First-principles data

monoclinic HfO2, hafnium-site arsenic, μ_tot(q = -3) = 0 μB, μ_tot(q = -4) = 1 μB
functional: hybrid DFT (HSE06)
remark: one charge is never the lowest (negative U); the same atoms are lower as another defect; a lower electronic state was found; it has rearranged away from the named sites; other motions may carry the capture; one vibration describes it poorly; the host also self-traps holes; from an extrapolated curve; such barriers missed their lab check, and real ones can be far lower
Marcus barrier height for hole trapping at the defect with charge -4: 0.49 eV